DFT results

With LDA, we obtain for the Mn-Fe-Pd-Ni compound MnFePdNi5 (space group P4/mmm) ((001)-plane biaxial strain: -2.25%) a net magnetic moment μ of 1.12 μB/atom.
With LDA, we obtain for C1 N4 Ti4 W1 (space group P3m1) a net magnetic moment μ of 0.00 μB/atom.
Calculations on yttrium cobalt boride (YCo4B4) (space group P42/nmc) with PBE yield a net magnetic moment μ of 0.00 μB/atom.
With LAK, we obtain for LaCoMnSi2 (space group I-4m2) a net magnetic moment μ of 0.67 μB/atom.
With PBE+U, we obtain for SrB2CrO6 (space group P-1) a net magnetic moment μ of 0.20 μB/atom.
With PBE, we obtain for PrHg2 (space group P6/mmm) (+2.4% shear strain between [1-100] and [0001]) (remark: not the ground state) a net magnetic moment μ of 0.90 μB/atom.
With r2SCAN, we obtain for K2TlV3F12 (space group R-3m) a net magnetic moment μ of 0.33 μB/atom.
With SCAN, we obtain for Fe1 H2 Mn1 O4 (space group Pmc21) a net magnetic moment μ of 0.12 μB/atom.
With PBEsol, we obtain for titanium chromium nitride (TiCrN2) (space group P3m1) a net magnetic moment μ of 0.52 μB/atom.
With PBE, we obtain for ruthenium tungsten oxide (RuWO5) (space group I4mm) (pressure: 6 GPa) a net magnetic moment μ of 0.12 μB/atom.
With revPBE, we obtain for rutile FeF2 (space group P42/mnm) a net magnetic moment μ of 0.00 μB/atom. As measured, FeF2 (amorphous) has a saturation moment per atom of 1.3 μB (film, approximate; saturated at high field, below 21 K, magnetization).
With LDA, we obtain for C4 Si1 Ti6 V1 (space group P-6m2) a net magnetic moment μ of 0.05 μB/atom.